First-principles data

Q: What does HSE06 on r2SCAN geometries give for cadmium-doped 4H-SiC (P6_3mc) containing 3.0×10²¹ cm⁻³ of substitutional Cd_Si (6.25% of that sublattice) (neutral dopant in a periodic supercell, hexagonal site with 4 C neighbors, undoped r2SCAN lattice parameters, 3m site symmetry, without SOC) (remark: not checked against measurements; another form is close in energy, and other methods may prefer it; the valence band edge is ill-defined)?
A: The computed centroid of the second-lowest minority-spin impurity band in the band gap, measured from the valence band maximum is 1.15 eV, the computed lowest energy of the second-lowest minority-spin intragap impurity band above the VB edge is 0.51 eV, the computed E_max of the second-lowest minority-spin gap-state band above the VB edge is 1.51 eV, the filling of the second-lowest minority-spin impurity band in the gap is 4 %, the Cd-projected weight of the second-lowest minority-spin IB in the gap is 22 % and the weight of the second-lowest minority-spin in-gap impurity band on the atoms neighboring Cd is 58 %.

Q: What does HSE06 on r2SCAN geometries give for zinc-doped 4H-SiC (P6_3mc) containing 1.3×10²¹ cm⁻³ of substitutional Zn_Si (2.78% of that sublattice) (neutral dopant in a periodic supercell, hexagonal site with 4 C neighbors, undoped r2SCAN lattice parameters, 3m site symmetry, without SOC) (remark: not checked against measurements; another form is close in energy, and other methods may prefer it; the valence band edge is ill-defined)?
A: The computed centroid of the second-lowest minority-spin impurity band in the band gap, measured from the valence band maximum is 0.87 eV, the computed lowest energy of the second-lowest minority-spin intragap impurity band above the VB edge is 0.62 eV, the computed E_max of the second-lowest minority-spin gap-state band above the VB edge is 1.14 eV, the filling of the second-lowest minority-spin impurity band in the gap is 1 %, the Zn-projected weight of the second-lowest minority-spin IB in the gap is 17 % and the weight of the second-lowest minority-spin in-gap impurity band on the atoms neighboring Zn is 42 %.

Q: What does HSE06 on r2SCAN geometries give for 4H-SiC (P63mc) with Be on 1.56% of the C sites (7.6×10²⁰ cm⁻³) (periodic array of neutral dopants, site beside 4 Si (quasi-cubic), at the undoped r2SCAN lattice, site symmetry 3m, no spin-orbit coupling) (remark: not checked against measurements; another form is close in energy, and other methods may prefer it; the valence band edge is ill-defined)?
A: The computed centroid of the second-lowest minority-spin impurity band in the band gap, measured from the valence band maximum is 1.97 eV, the computed lowest energy of the second-lowest minority-spin intragap impurity band above the VB edge is 1.73 eV, the computed E_max of the second-lowest minority-spin gap-state band above the VB edge is 2.18 eV, the filling of the second-lowest minority-spin impurity band in the gap is 0.0 %, the Be-projected weight of the second-lowest minority-spin IB in the gap is 26 % and the weight of the second-lowest minority-spin in-gap impurity band on the atoms neighboring Be is 33 %.